DFT results

zero-bias junction of w-Zn₀.₆₇Mg₀.₃₃O(0001) with Zr-terminated ZrN(111) on both sides, 8 cation planes thick, ordered alloy with zigzag chains of the rarer cation, rock-salt ZrN strained to fit the film, single domain
functional: r2SCAN+rVV10
remark: not checked against measurements
mean out-of-plane polar cation-anion offset in the bulk: 0.61 Å

ferroelectric t-PbTiO₃(001) (P4mm) between (001)-oriented gold plates with no voltage across them, 16 cation planes thick, ending in TiO2 below and PbO above, fcc Au strained to fit the film, abrupt single-domain model, polarized toward the top interface
functional: r2SCAN+rVV10
remark: not checked against measurements
mean out-of-plane polar cation-anion offset in the bulk: 0.41 Å

shorted capacitor of wurtzite Al0.67Sc0.33N (0001) on Pt(111) and under Ti(0001), 8 cation planes thick, ordered alloy with zigzag chains of the rarer cation, fcc Pt and hcp Ti strained to fit the film, single domain, polarized away from the top interface
functional: r2SCAN+rVV10
remark: not checked against measurements
mean out-of-plane polar cation-anion offset in the bulk: 0.50 Å